{"formula": "zinc manganese phosphide ZnMnP", "sg": "#129", "xc": "DFT-LDA", "remark": "doubtful: it relaxed to a cell whose proportions differ from the given one's by over 8%", "V/N [Å3/atom]": 12.6}
{"formula": "Sr-La-Ag-Ga compound SrLaAg2Ga2", "sg": "#164", "case": "uniaxial [11-20] strain of +1.2%", "xc": "HSE06 hybrid DFT", "V/N [Å3/atom]": 25.5}
{"formula": "NbSnSSe3", "sg": "#156", "xc": "rVV10", "formation energy [eV atom⁻¹]": -0.46}
{"formula": "cadmium mercury beryllium telluride Cd3HgBe2Te6", "sg": "#156", "xc": "SevenNet-0+D3(BJ) (machine-learned potential)", "V/N [Å3/atom]": 29.8}
{"formula": "La2ZnIn", "sg": "Pmm2", "xc": "r2SCAN meta-GGA", "V/N [Å3/atom]": 28.1}
{"formula": "W2Ru", "sg": "P4/mmm", "xc": "r2SCAN meta-GGA", "V/N [Å3/atom]": 15.3}
{"formula": "Al6As5Sb", "sg": "#115", "case": "at 2 GPa", "xc": "HSE06 hybrid DFT", "calculated E_g^dir [eV]": 1.684}
{"formula": "AgBSe2", "sg": "#122", "xc": "r2SCAN meta-GGA", "V/N [Å3/atom]": 19.1}
{"formula": "rubidium strontium iridium hydride RbSrIrH6", "sg": "#216", "xc": "DFT-LDA", "isotropic shear modulus μ (Hill approximation) [GPa]": 17.50, "modulus of elasticity (Hill average) [GPa]": 45.94, "single-crystal elastic constant C11 [GPa]": 68.31, "single-crystal elastic constant C12 [GPa]": 27.08, "single-crystal elastic constant C44 [GPa]": 15.69}
{"formula": "BaZn2GeAl", "sg": "I4mm", "xc": "SevenNet-0 (machine-learned potential)", "remark": "doubtful: it relaxed to a cell whose proportions differ from the given one's by over 8%; without LO-TO splitting", "highest Γ-point phonon frequency [1/cm]": 242}
{"formula": "c-BP", "xc": "B1WC", "calculated band gap [eV]": 2.06, "experiment": "band gap = 2.0 eV (298 K)"}
{"formula": "Rh2PdAl", "sg": "I4/mmm", "case": "on the lattice of Rh2PdSn", "xc": "r2SCAN meta-GGA", "remark": "doubtful", "resistivity ρ at 300 K [μΩ·cm]": 101.2}
{"formula": "indium tin fluoride InSnF5", "sg": "#71", "case": "-1.5% (001) biaxial strain", "xc": "r2SCAN meta-GGA", "length of lattice vector a [angstrom]": 4.059, "lattice parameter b [angstrom]": 7.555, "lattice constant c [angstrom]": 9.124, "crystallographic density D_x [g/cm3]": 3.899, "avg. NN distance r_NN [angstrom]": 2.054, "shortest F–neighbor distance in the first coordination shell [angstrom]": 1.937}
{"formula": "Al2B3N5", "sg": "R3m", "case": "-2.25% biaxial strain in the (0001) plane, other dimensions held", "xc": "r2SCAN meta-GGA", "strain energy [meV/atom]": 17.86, "average in-plane stress (σ_xx + σ_yy)/2 (tensile > 0) [GPa]": -17.42}
{"formula": "cesium copper carbide CsCuC2", "sg": "#123", "xc": "vdW-DF3-opt2", "electron effective mass [m₀]": 0.44}
{"formula": "BaTe3", "sg": "Cmcm", "xc": "PET-OMAD-S (machine-learned potential)", "remark": "doubtful: it relaxed to a cell whose proportions differ from the given one's by over 8%", "minimum optical phonon frequency ω_min at the Γ point (imaginary modes negative) [1/cm]": 22.83}